Calculated properties

Calculations on arsenic-doped 2H-MoSe2 (P63/mmc) at a doping level of 3.2×10²⁰ atoms/cm³ (1% Se-site substitution) (bulk layered crystal, periodic array of neutral dopants, at the undoped r2SCAN+rVV10 lattice, no spin-orbit coupling) with TASK on r²SCAN+rVV10 geometries (remark: not checked against measurements) yield a number of free holes per dopant of 1.

With HSE06, we obtain for S vacancy in freestanding monolayer 2H-WS2 (remark: such sites, shapes and spins missed their lab check) a net spin moment (charge 0) of 0.0 μB and a net spin moment (charge -1) of 1 μB.

With r²SCAN, we obtain for an O atom (bonded to 2 In, 1 Ga and 1 Zn; 3.32 Å from the defect) at interstitial H (charge -1; as H on metal; nearest metals In at 1.8 Å, Ga at 2.1 Å, Ga at 2.6 Å, Ga at 2.8 Å and Ga at 2.8 Å) in InGaZnO4 quenched into the amorphous state at 3 K ps⁻¹ (remark: such values missed their lab check; a learned potential made the glass; usually not the lowest form at this charge; includes a lasting rearrangement of the glass) a quadrupole coupling C_Q of ¹⁷O of -3.30 MHz and a field-gradient asymmetry η of 0.73.

With HSE06, we obtain for an O atom (bonded to 3 Hf at 2.13 to 2.40 Å and 1 In at 2.19 Å; 1.6 Å into the amorphous HfO2 from the interface) in a stack of HfO2 on In-terminated InAs(001) (remark: one small model of the interface) an intrinsic-atomic-orbital (IAO) charge of O (ground state) of -0.81 e.

With transition-state theory on HSE06-D3(BJ)//r²SCAN+rVV10, we obtain for butanethiol adsorbed on α-cristobalite SiO2(101) slab terminated with NH2 at 4.9 groups/nm² (1.63 nm² cell, gas at 10 Pa) (remark: not checked against measurements; the slab has a lower form; the surface is metastable, as it has a lower form) a log10 of the equilibrium fractional coverage by the intact molecule, ignoring reactions (250 °C) of -6.8.

Calculations on the band of the bend of NH bonded to two Si (3 modes per cell) at the reacting site before the step N-H* + Hf(OMe)4 → N-Hf(OMe)3* + MeOH on β-phase Si3N4 (0001) surface with areal densities of 6.0 NH2/nm² and 6.0 NH/nm² (1.5 nm² cell) with r²SCAN+rVV10 (remark: such values missed their lab check in r2SCAN+rVV10) yield a harmonic wavenumber (intensity-weighted mean) of 1214 cm-1 and a harmonic wavenumber with D in place of H of 1023 cm-1.

Calculations on an unsupported 8-cation-layer Hf0.5Zr0.5O2 (112) slab cleaved from the tetragonal P42/nmc phase (indexed on a 3.6 × 3.6 × 5.2 Å cell, Hf and Zr in alternate planes, with 1 × (O added as a peroxide) on each face per 37 Å² cell) with one-shot HSE06 on r²SCAN+rVV10 orbitals and geometries (remark: not checked against measurements; the k-mesh can miss a band edge) yield an ionisation energy (mean of both faces) of 7.68 eV, an electron affinity (mean of both faces) of 2.24 eV and a calculated band gap (counting any surface states) of 5.44 eV.

Calculations on the first transition state in the aqueous cleavage of the Si-O bond of Si(OH)3-OTi(OH)3 (a cluster model of a silicate of Ti) by OH⁻ (3 further explicit waters, etchant at 1 mol/L, associative path; at this point: Si-O forms and 2 H transfers) with ωB97M-V/SMD//B3LYP-D4 yield a Si-O Wiberg bond order (bond to the leaving group) of 0.69, an intrinsic atomic orbital charge on the central Si of 1.85 e, an intrinsic atomic orbital charge on the leaving O of -0.91 e and a Si-O Wiberg bond order (forming bond) of 0.51.